DFT results

r²SCAN predicts that Zn(i) in monoclinic Cu8Ge3 (space group C2/m) (remark: for that concentration alone, with the framework broken) has a binding energy of one added Zn atom of -0.25 eV. r²SCAN gives Zn(i) in monoclinic Pt5Te4 (space group P21/c) a binding energy of one added Zn atom of -0.65 eV, a voltage for one added Zn atom of -0.33 V, a volume that one added Zn atom takes up of 13.5 Å³ and a change of the cell's net moment with one Zn atom added of 0.00 μB. r²SCAN gives Zn(i) in hexagonal GdInO3 (space group P63cm) (remark: with the framework broken) a binding energy of one added Zn atom of -3.05 eV. r²SCAN gives interstitial Zn in Ti5VC4 (space group C2/m) (remark: with a doubt in its output) a binding energy of one added Zn atom of -2.77 eV. r²SCAN predicts that Zn(i) in ε-Cu3Sn (space group Pmmn) (remark: with the framework broken) has a binding energy of one added Zn atom of -1.88 eV. r²SCAN gives Zn(i) in monoclinic YAl3N4 (space group Cm) (remark: with the framework broken) a binding energy of one added Zn atom of -4.02 eV. r²SCAN gives interstitial Zn in ScZrN (space group P-6m2) (remark: with the framework broken) a binding energy of one added Zn atom of -0.35 eV. r²SCAN predicts that interstitial Zn in Sc4C3 (space group I-43d) (remark: may include the filling of a band) has a binding energy of one added Zn atom of -5.02 eV and a voltage for one added Zn atom of -2.51 V. r²SCAN gives interstitial Zn in V2GaC (space group P63/mmc) a binding energy of one added Zn atom of -2.38 eV, a voltage for one added Zn atom of -1.19 V, a volume that one added Zn atom takes up of 13.8 Å³ and a change of the cell's net moment with one Zn atom added of 0.00 μB. r2SCAN+rVV10 predicts that Zn(i) in orthorhombic ordered InAs0.75P0.25 (space group Pmm2) (remark: may include the filling of a band) has a binding energy of one added Zn atom of -2.21 eV and a voltage for one added Zn atom of -1.11 V. r²SCAN predicts that interstitial Zn in Zr5N2 (space group C2/c) has a binding energy of one added Zn atom of -1.63 eV, a voltage for one added Zn atom of -0.81 V, a volume that one added Zn atom takes up of 16.0 Å³ and a change of the cell's net moment with one Zn atom added of 0.00 μB. r²SCAN gives Zn(i) in rhombohedral Sc3Zr5N8 (space group R-3m) a binding energy of one added Zn atom of -7.59 eV, a voltage for one added Zn atom of -3.80 V, a volume that one added Zn atom takes up of 15.7 Å³ and a change of the cell's net moment with one Zn atom added of 0.00 μB. r²SCAN gives Zn(i) in tetragonal RbFe2P2 (space group I4/mmm) (remark: may include the filling of a band) a binding energy of one added Zn atom of -1.84 eV and a voltage for one added Zn atom of -0.92 V. r²SCAN predicts that interstitial Zn in YZrN2 (space group R-3m) has a binding energy of one added Zn atom of -7.16 eV, a voltage for one added Zn atom of -3.58 V, a volume that one added Zn atom takes up of 18.9 Å³ and a change of the cell's net moment with one Zn atom added of 0.00 μB. r²SCAN gives interstitial Zn in Fe9Co7 (space group Pm-3m) (remark: with the framework broken) a binding energy of one added Zn atom of -6.25 eV. r²SCAN predicts that interstitial Zn in MgZr4N5 (space group I4/m) has a binding energy of one added Zn atom of -7.60 eV, a voltage for one added Zn atom of -3.80 V, a volume that one added Zn atom takes up of 16.7 Å³ and a change of the cell's net moment with one Zn atom added of 0.00 μB. r²SCAN gives Zn(i) in monoclinic TiTa2C2 (space group C2/c) a binding energy of one added Zn atom of -2.65 eV, a voltage for one added Zn atom of -1.32 V, a volume that one added Zn atom takes up of 14.1 Å³ and a change of the cell's net moment with one Zn atom added of 0.00 μB. r²SCAN gives Zn(i) in trigonal VMoC (space group P3m1) (remark: with one C atom pushed out of its site, with the framework broken) a binding energy of one added Zn atom of -4.22 eV. r²SCAN gives Zn(i) in rhombohedral PtSi64 (space group R-3m) (remark: with the framework broken) a binding energy of one added Zn atom of -2.10 eV. r²SCAN predicts that Zn(i) in hexagonal SrLaNi8B2 (space group P6/mmm) (remark: with one Ni atom pushed out of its site, with the framework broken) has a binding energy of one added Zn atom of -0.82 eV. r²SCAN predicts that Zn(i) in body-centered tetragonal NbO2 (space group I41/a) (remark: with the framework broken) has a binding energy of one added Zn atom of -2.55 eV. r²SCAN predicts that Zn(i) in tetragonal Fe2Pt (space group I41/amd) (remark: with the framework broken) has a binding energy of one added Zn atom of -2.23 eV. r²SCAN gives Zn(i) in monoclinic Mg2As2O7·2H2O (space group P21/c) (remark: with the framework broken) a binding energy of one added Zn atom of -0.22 eV. r²SCAN gives Zn(i) in cubic MgSi23 (space group Pm-3n) a binding energy of one added Zn atom of -0.74 eV, a voltage for one added Zn atom of -0.37 V, a volume that one added Zn atom takes up of -1.1 Å³ and a change of the cell's net moment with one Zn atom added of 0.00 μB.